{"formula": "HgZn4SeTe4", "sg": "Cm", "case": "+1.5% biaxial strain in the (001) plane", "xc": "DFT-r2SCAN", "frequency of the lowest Γ-point optical mode (negative values denote imaginary frequencies) [cm-1]": 27.97}
{"formula": "CaCd3", "sg": "Pm-3m", "case": "on the lattice of CaIn3", "xc": "DFT-r2SCAN", "density of states N(E) averaged over approximately EF ± 0.2 eV [states/eV per atom]": 0.522, "average electron speed at the Fermi level [10⁵ m/s]": 8.606, "directionally averaged bare plasma frequency [eV]": 7.432, "(ρλ)_avg over directions [10⁻¹⁶ Ω m²]": 9.372}
{"formula": "BiSb3P4Te4", "sg": "P1", "xc": "vdW-DF-cx", "remark": "doubtful: the gap is so narrow that the bands may be inverted", "conduction-band effective mass [m_e]": 0.43}
{"formula": "SrLaCdIn", "sg": "F-43m", "xc": "PET-MAD-S 1.6 (machine-learned potential)", "remark": "without LO-TO splitting", "highest Γ-point phonon frequency [cm-1]": 125}
{"formula": "Mn2CoGe", "sg": "F-43m", "case": "+1.5% shear strain between [110] and [001]", "xc": "DFT (LDA)", "remark": "doubtful", "density of states N(E) averaged over approximately EF ± 0.2 eV [states/eV per atom]": 1.034, "average electron speed at the Fermi level [10⁵ m/s]": 1.141, "spin polarization near the Fermi level [%]": 75.90, "max. atomic spin moment ms [μ_B]": 2.919}
{"formula": "W2TiMoTe8", "sg": "P-6m2", "case": "-1.5% uniaxial strain along [11-20]", "xc": "r²SCAN+SOC", "calculated band gap Eg [eV]": 0.00}
{"formula": "Ba3MgO4", "sg": "Pm-3m", "xc": "DFT (LDA)", "remark": "doubtful: the cell and its end members may not have kept one structure", "energy relative to the composition-weighted average of MgO and BaO in their Fm-3m forms [meV atom⁻¹]": 382.8}
{"formula": "MgZn4SSe4", "sg": "I-4m2", "xc": "DFT-r2SCAN", "remark": "without LO-TO splitting", "highest Γ-point phonon frequency [cm-1]": 347}
{"formula": "ZrSe3", "sg": "P21/m", "xc": "optB86b-vdW", "calculated direct band gap [eV]": 0.652}
{"formula": "GaAl4N2P3", "sg": "I-4m2", "xc": "DFT-HSE06", "mean atomic volume [Å³ per atom]": 15.7}
{"formula": "B7NP6", "sg": "I-4m2", "xc": "DFT-r2SCAN", "mean atomic volume [Å³ per atom]": 10.8}
{"formula": "MnZrF6", "sg": "R-3", "xc": "DFT-PBEsol", "remark": "without LO-TO splitting", "highest Γ-point phonon frequency [cm-1]": 627}
{"formula": "ZnMoO4", "sg": "P2/c", "case": "-4.5% biaxial strain in the (100) plane, other dimensions held", "xc": "DFT-HSE06", "calculated direct band gap [eV]": 3.789, "strain energy per atom [meV atom⁻¹]": 50.88, "mean in-plane normal stress in the tension-positive convention [GPa]": -18.40, "expt.": "unstrained ZnMoO4 (wolframite, P2/c): band gap = 3.22 eV"}
{"formula": "Ir2CoCuAl4", "sg": "C222", "xc": "DFT-PBEsol", "remark": "without LO-TO splitting", "highest Γ-point phonon frequency [cm-1]": 501}
{"formula": "Pt2AgAu5", "sg": "I4/mmm", "case": "-1% uniaxial strain along [110]", "xc": "TM", "calculated band gap Eg [eV]": 0.00}
{"formula": "double perovskite Cs2KAgF6", "xc": "DFT-r2SCAN", "mass density [g/cm3]": 4.477, "average nearest-neighbor distance ⟨dNN⟩ [Å]": 2.365, "unit cell dimension a [Å]": 9.211, "⟨dNN⟩ (Ag site, 6-fold coordination) [Å]": 2.086, "expt.": "a = 9.175 Å (cubic)"}
{"formula": "CaSc2ZrO6", "sg": "R3", "case": "+2.4% shear strain between [11-20] and [0001]", "xc": "GLLB-SC", "calculated direct band gap [eV]": 7.726}
{"formula": "SrTiIrGa", "sg": "F-43m", "xc": "DFT-HSE06", "ΔHf [eV/atom]": -0.17}
{"formula": "Ba2Zn2SiAl", "sg": "P-6m2", "xc": "DFT-r2SCAN", "ΔHf [eV/atom]": -0.33}
{"formula": "CsNaMoCl6", "sg": "P312", "xc": "DFT-r2SCAN", "ΔHf [eV/atom]": -1.62}
{"formula": "CsI2", "sg": "C2/m", "xc": "PET-OMat-S (machine-learned potential)", "mean atomic volume [Å³ per atom]": 58.9}
{"formula": "InHgBi2Sb2", "sg": "Pm", "xc": "HSE12", "mean atomic volume [Å³ per atom]": 30.6}
{"formula": "HfAu2Mg", "sg": "P4/mmm", "xc": "DFT-r2SCAN", "basal-plane ρλ [10⁻¹⁶ Ω m²]": 8.689, "c-axis resistivity–mean free path product [10⁻¹⁶ Ω m²]": 11.96}
{"formula": "MgBeHg2Te4", "sg": "I-42m", "xc": "DFT-HSE06", "remark": "without LO-TO splitting", "highest Γ-point phonon frequency [cm-1]": 414}